Formula; Case; Theory; Remark; Result
H abstraction from H₂O* to give OH* and H* on Ru(0001) bearing 1.3 PhEt per nm²; 1.59 nm² cell, PhEt: ethylbenzene; harmonic transition-state theory on rev-vdW-DF2; this method missed its lab check on clean surfaces' barriers; "log10 of the forward rate coefficient in s⁻¹ at 200 °C 8.3; log10 of the forward rate coefficient in s⁻¹ at 300 °C 9.1; log10 of the forward rate coefficient in s⁻¹ at 400 °C 9.6; log10 kb (s⁻¹ per site, unit coverages) at 300 °C 4.6"
the reaction CHCC(C)CHCHC* + O* → CCHCHC(C)CC* + OH* on Ir(211); -; harmonic transition-state theory on optB88-vdW//rev-vdW-DF2; the same calculation in rev-vdW-DF2 missed its lab check on barriers; "log10(kf/s⁻¹) at 200 °C, per site at unit coverages -3.9; log10(kf/s⁻¹) at 300 °C, per site at unit coverages -0.9; log10(kf/s⁻¹) at 400 °C, per site at unit coverages 1.1; log10 kb (s⁻¹ per site, unit coverages) at 300 °C 1.8"
the reaction MoOCl3* + Zn* → MoOCl2* + ZnCl* on Mo(110); -; harmonic transition-state theory on RPBE//rev-vdW-DF2; only an estimate, as no saddle converged; "log10(kf/s⁻¹) at 200 °C, per site at unit coverages 6.3; log10(kf/s⁻¹) at 300 °C, per site at unit coverages 7.4; log10(kf/s⁻¹) at 400 °C, per site at unit coverages 8.2; log10 kb (s⁻¹ per site, unit coverages) at 300 °C 6.5"
elementary step Mo(NH₃)F₄* → Mo(NH₃)F₃* + F* on β-Mo₂N(001) (Mo/N termination); -; harmonic transition-state theory on r2SCAN+rVV10//rev-vdW-DF2; "the same calculation in rev-vdW-DF2 missed its lab check on barriers; may include the slab's own magnetism"; "log10 of the forward rate coefficient in s⁻¹ at 200 °C -2.3; log10 of the forward rate coefficient in s⁻¹ at 300 °C 0.3; log10 of the forward rate coefficient in s⁻¹ at 400 °C 2.2"
elementary step C₂H₅* → CH₃* + CH₂* on Ni-terminated δ-phase Ni₂Si(100) (b < a < c setting); -; harmonic transition-state theory on RPBE//rev-vdW-DF2; -; "log10 of the forward rate coefficient in s⁻¹ at 200 °C 3.0; log10 of the forward rate coefficient in s⁻¹ at 300 °C 4.8; log10 of the forward rate coefficient in s⁻¹ at 400 °C 6.1; log10 kb (s⁻¹ per site, unit coverages) at 300 °C 8.4"
the reaction SiBrCl* → SiBr* + Cl* on Si/Ti-terminated C54-TiSi2(131) (axes a < b < c); -; harmonic transition-state theory on optB88-vdW//rev-vdW-DF2; the same calculation in rev-vdW-DF2 missed its lab check on barriers; "log10 of the forward rate coefficient in s⁻¹ at 200 °C 12.3; log10 of the forward rate coefficient in s⁻¹ at 300 °C 12.3; log10 of the forward rate coefficient in s⁻¹ at 400 °C 12.3"
the reaction CH3CH2CH2* → CH3CH2CH* + H* on Ru/Si-terminated CsCl-type RuSi(110); -; harmonic transition-state theory on rev-vdW-DF2; this method missed its lab check on barriers; "log10 of the forward rate coefficient in s⁻¹ at 200 °C 6.5; log10 of the forward rate coefficient in s⁻¹ at 300 °C 7.6; log10 of the forward rate coefficient in s⁻¹ at 400 °C 8.4; log10 kb (s⁻¹ per site, unit coverages) at 300 °C 9.6"
bond scission of adsorbed OCHNCHO that gives OCHNCO* and H* on copper (111); -; harmonic transition-state theory on optB88-vdW//rev-vdW-DF2; the same calculation in rev-vdW-DF2 missed its lab check on barriers; "log10 of the forward rate coefficient in s⁻¹ at 200 °C -1.3; log10 of the forward rate coefficient in s⁻¹ at 300 °C 1.3; log10 of the forward rate coefficient in s⁻¹ at 400 °C 3.1; log10 kb (s⁻¹ per site, unit coverages) at 300 °C 8.6"
bond scission of adsorbed CH₃CHNHCH₃ that gives CH₃CNHCH₃* and H* on rhodium (111); -; harmonic transition-state theory on rev-vdW-DF2; this method missed its lab check on barriers; "log10 of the forward rate coefficient in s⁻¹ at 200 °C 8.9; log10 of the forward rate coefficient in s⁻¹ at 300 °C 9.6; log10 of the forward rate coefficient in s⁻¹ at 400 °C 10.1; log10 kb (s⁻¹ per site, unit coverages) at 300 °C 6.8"
C-H bond scission in adsorbed CH to give C* + H* on Co/Si-terminated CoSi(100); -; harmonic transition-state theory on RPBE//rev-vdW-DF2; -; "log10 of the forward rate coefficient in s⁻¹ at 200 °C -5.2; log10 of the forward rate coefficient in s⁻¹ at 300 °C -1.9; log10 of the forward rate coefficient in s⁻¹ at 400 °C 0.4"
*CH₃NCH₂ → *CH₃NCH + *H on the Hf/N-terminated HfN(100) facet; -; harmonic transition-state theory on r2SCAN+rVV10//rev-vdW-DF2; "the same calculation in rev-vdW-DF2 missed its lab check on barriers; the program warned about an electronic state"; "log10 of the forward rate coefficient in s⁻¹ at 200 °C 6.0; log10 of the forward rate coefficient in s⁻¹ at 300 °C 7.3; log10 of the forward rate coefficient in s⁻¹ at 400 °C 8.1; log10 kb (s⁻¹ per site, unit coverages) at 300 °C 7.5; log10 of the reactive sticking coefficient at 300 °C 0.0"
*AlCl₄ → *AlCl₃ + *Cl on the Al/Co-terminated CoAl(110) facet; -; harmonic transition-state theory on r2SCAN+rVV10//rev-vdW-DF2; "the same calculation in rev-vdW-DF2 missed its lab check on barriers; a bond is so stretched that an adsorbate may be little more than its pieces; the barrier may be too low, as DFT didn't follow the whole path; the slab's lower magnetic state isn't used"; "log10 of the forward rate coefficient in s⁻¹ at 200 °C 10.0; log10 of the forward rate coefficient in s⁻¹ at 300 °C 10.4; log10 of the forward rate coefficient in s⁻¹ at 400 °C 10.7"
Al(C₂H₅)I₂(a) → Al(C₂H₅)I(a) + I(a) on the Al-terminated (110) face of Al₃Ta; -; harmonic transition-state theory on r2SCAN+rVV10//rev-vdW-DF2; the same calculation in rev-vdW-DF2 missed its lab check on barriers; "log10 of the forward rate coefficient in s⁻¹ at 200 °C 8.9; log10 of the forward rate coefficient in s⁻¹ at 300 °C 9.6; log10 of the forward rate coefficient in s⁻¹ at 400 °C 10.0; log10 kb (s⁻¹ per site, unit coverages) at 300 °C 11.5; log10 of the reactive sticking coefficient at 300 °C 0.0"
reaction AlCpCl2* → AlCl2* + (Cp)* on Al-terminated Al3Ti(110); -; harmonic transition-state theory on r2SCAN+rVV10//rev-vdW-DF2; "the same calculation in rev-vdW-DF2 missed its lab check on barriers; the saddle has no imaginary mode on a rigid slab"; "log10 of the forward rate coefficient in s⁻¹ at 200 °C 6.9; log10 of the forward rate coefficient in s⁻¹ at 300 °C 8.0; log10 of the forward rate coefficient in s⁻¹ at 400 °C 8.7; log10 kb (s⁻¹ per site, unit coverages) at 300 °C 9.3; log10 of the reactive sticking coefficient at 300 °C 0.0"
the reaction Ta(N(CH3)2)4* → Ta(N(CH3)2)3* + N(CH3)2* on Si-terminated TaSi2(10-12); -; harmonic transition-state theory on RPBE//rev-vdW-DF2; -; "log10 of the forward rate coefficient in s⁻¹ at 200 °C 6.0; log10 of the forward rate coefficient in s⁻¹ at 300 °C 7.2; log10 of the forward rate coefficient in s⁻¹ at 400 °C 8.1; log10 kb (s⁻¹ per site, unit coverages) at 300 °C -9.2"
splitting of SiH₂N(CH₃)₂* into N(CH₃)₂* and SiH₂* on the Mo₅Si₃(110) surface with silicon as the outermost layer; -; harmonic transition-state theory on rev-vdW-DF2; this method missed its lab check on barriers; "log10 of the forward rate coefficient in s⁻¹ at 200 °C 3.4; log10 of the forward rate coefficient in s⁻¹ at 300 °C 5.0; log10 of the forward rate coefficient in s⁻¹ at 400 °C 6.1; log10 kb (s⁻¹ per site, unit coverages) at 300 °C 3.8"
the reaction SiBr* + H* → HBr* + Si* on Si-terminated tetragonal MoSi2(112); -; harmonic transition-state theory on rev-vdW-DF2; "this method missed its lab check on barriers; the surface itself rearranges"; "log10(kf/s⁻¹) at 200 °C, per site at unit coverages -0.2; log10(kf/s⁻¹) at 300 °C, per site at unit coverages 2.1; log10(kf/s⁻¹) at 400 °C, per site at unit coverages 3.8"
N₂H₄(ads) → 2 NH₂(ads) on TiN(100) with N/Ti termination; -; harmonic transition-state theory on r2SCAN+rVV10//rev-vdW-DF2; the same calculation in rev-vdW-DF2 missed its lab check on barriers; "log10 of the forward rate coefficient in s⁻¹ at 200 °C 9.2; log10 of the forward rate coefficient in s⁻¹ at 300 °C 10.0; log10 of the forward rate coefficient in s⁻¹ at 400 °C 10.5; log10 kb (s⁻¹ per site, unit coverages) at 300 °C -8.8; log10 of the reactive sticking coefficient at 300 °C 0.0"
elementary step Co(CH₂CCH₂)(CO)* + * → Co(CH₂CCH₂)* + CO* on Co(0001); -; harmonic transition-state theory on r2SCAN+rVV10//rev-vdW-DF2; the same calculation in rev-vdW-DF2 missed its lab check on barriers; "log10 of the forward rate coefficient in s⁻¹ at 200 °C 8.9; log10 of the forward rate coefficient in s⁻¹ at 300 °C 9.7; log10 of the forward rate coefficient in s⁻¹ at 400 °C 10.2; log10 kb (s⁻¹ per site, unit coverages) at 300 °C 8.7"
reaction Cu(acac)2* → Cu(acac)* + acac* on Al-terminated θ-CuAl2(001) precovered with 1.6 acac per nm²; 1.83 nm² cell, acac: acetylacetonate; harmonic transition-state theory on optB88-vdW//rev-vdW-DF2; "the same calculation in rev-vdW-DF2 missed its lab check on clean surfaces' barriers; the surface itself rearranges; the layer rearranges into a higher form than its reference, and a lower one may exist; it may split as it lands; the barrier may be far too high, as the path may not begin at the reactant's lowest pose; the saddle has no imaginary mode on a rigid slab; may be too fast, as any rise to the separated fragments isn't counted"; "log10 of the forward rate coefficient in s⁻¹ at 200 °C 4.2; log10 of the forward rate coefficient in s⁻¹ at 300 °C 5.6; log10 of the forward rate coefficient in s⁻¹ at 400 °C 6.6"
the reaction AlH2(Cp)* → AlH(Cp)* + H* on Al/Ni-terminated NiAl(110); -; harmonic transition-state theory on RPBE//rev-vdW-DF2; no saddle, as the path falls straight to the products; "log10 of the forward rate coefficient in s⁻¹ at 200 °C 10.4; log10 of the forward rate coefficient in s⁻¹ at 300 °C 10.6; log10 of the forward rate coefficient in s⁻¹ at 400 °C 10.8; log10 kb (s⁻¹ per site, unit coverages) at 300 °C 10.6; log10 of the reactive sticking coefficient at 300 °C 0.0"